DFT results

formula	symmetry	theory	remark	formation energy referenced to the Pmmm phases of Pb4SSe2Te and Sn4SSe2Te [meV per atom]
Pb3SnSSe2Te	Pmmm, orthorhombic	PET-OMat-S (machine-learned potential)	doubtful: the cell and its end members may not have kept one structure	-1.284
PbSn3SSe2Te	Pmmm, orthorhombic	HSE	doubtful: it includes the strain energy of another functional's geometry	1.663